amorphous Al₂O₃ with 7.2 OH groups/nm², surface Al atom (bonded to 5 O, and to N of the adsorbate; 1.8 Å below the adsorbate-free surface's top heavy atom) beside intact adsorbed SiH2(NMe2)2, coverage = 0.90/nm2 by r²SCAN ΔSCF on r²SCAN+rVV10 geometries (remark: its lab check passed, but had no case like this; one small patch, and a learned potential made the glass; the surface is metastable, as it has a lower form) → Al 2p3/2 binding energy shift relative to the substrate peak 0.58 eV, Al 2p3/2 BE shift from the substrate line (initial-state part only) 0.60 eV, Al 2p3/2 core-level shift from the substrate line (final-state part only) -0.02 eV